Simulation summary

rhombohedral LuOF (lutetium oxide fluoride) [R-3m], (0001) facet, 6.2 Å slab
functional: PBEsol
surface energy: 1.13 J/m2

tetragonal Zr$_{2}$Ga [I4/mcm], (101) facet, 8.4 Å slab
functional: MACE-MPA-0 (machine-learned potential)
surface energy: 1.62 J/m2

titanium(IV) oxide(B), (001) facet, 12.7 Å slab
functional: PBE
surface energy: 0.39 J/m2
expt.: TiO2 (rutile, P42/mnm): mean surface energy 2.2 J/m² (surface enthalpy)

rhombohedral CdGePAs [R3m], (11-20) facet, 6.1 Å slab
functional: MACE-MPA-0 (machine-learned potential)
surface energy: 0.19 J/m2

trigonal MgCdZn$_{2}$S$_{4}$ [P3m1], (11-20) facet, 7.8 Å slab
functional: PET-OMat-S (machine-learned potential)
surface energy: 0.35 J/m2

1T-iridium ditelluride, (10-11) facet, 8.6 Å slab
functional: SevenNet-0 (machine-learned potential)
surface energy: 0.35 J/m2

tetragonal HfPd$_{2}$ [I4/mmm], (110) facet, 4.8 Å slab
functional: PET-OMat-S (machine-learned potential)
surface energy: 1.45 J/m2

Zn5S2SeTe2 [Imm2], (010) surface, 6.2 Å film
functional: PBE
surface energy: 0.31 J/m2

LaCu2Si2 [I4/mmm], (100) surface, 4.1 Å film
functional: PBE
remark: doubtful: it includes the strain energy of another functional's geometry
surface energy: 1.37 J/m2

RhAl3 [P4/mmm], (110) surface, 6.1 Å film
functional: MACE-MPA-0 (machine-learned potential)
surface energy: 1.28 J/m2

Pt2GaSb [Pmn21], (100) surface, 3.8 Å film
functional: PET-MAD-S 1.6 (machine-learned potential)
surface energy: 0.82 J/m2

hexagonal Ta$_{2}$NbN$_{3}$ [P-62m], (10-10) facet, 4.5 Å slab
functional: PBEsol
surface energy: 3.64 J/m2

monoclinic InSbTe$_{3}$ [Cc], (010) facet, 12.2 Å slab
functional: PET-OMat-S (machine-learned potential)
surface energy: 0.13 J/m2

tetragonal NbW$_{2}$ [I4/mmm], (100) facet, 8.0 Å slab
functional: PBE
surface energy: 3.56 J/m2

monoclinic ScInN$_{2}$ [C2/m], (100) facet, 14.5 Å slab
functional: PET-MAD-S 1.6+D3(BJ) (machine-learned potential)
surface energy: 2.64 J/m2

cubic PdTe$_{2}$ (palladium ditelluride) [Pa-3], (001) facet, 16.7 Å slab
functional: PET-OMat-S (machine-learned potential)
surface energy: 0.21 J/m2

D019 Ti3In [P63/mmc], (0001) surface, 9.5 Å film
functional: r²SCAN
remark: doubtful: it includes the strain energy of another functional's geometry
surface energy: 1.84 J/m2

AuCuSn8 [C222], (010) surface, 11.6 Å film
functional: PBEsol
surface energy: 0.43 J/m2

hexagonal CuBi [P6$_{3}$/mmc], (10-10) facet, 3.8 Å slab
functional: CHGNet 0.3.0 (machine-learned potential)
surface energy: 0.39 J/m2

AlB2P2Sb [P3m1], (11-20) surface, 5.4 Å film
functional: SevenNet-0 (machine-learned potential)
surface energy: 0.50 J/m2

orthorhombic NiCu$_{2}$ [Immm], (100) facet, 3.7 Å slab
functional: PBEsol
surface energy: 2.19 J/m2

trigonal Cs$_{2}$PtC$_{2}$ [P-3m1], (11-20) facet, 11.2 Å slab
functional: PBE
remark: doubtful: it includes the strain energy of another functional's geometry
surface energy: 0.23 J/m2

monoclinic InGaSb$_{2}$ [Cm], (010) facet, 5.7 Å slab
functional: PBEsol
surface energy: 0.28 J/m2

chlorargyrite (silver monochloride), (001) facet, 22.2 Å slab
functional: PBEsol
remark: doubtful: it includes the strain energy of another functional's geometry
surface energy: 0.23 J/m2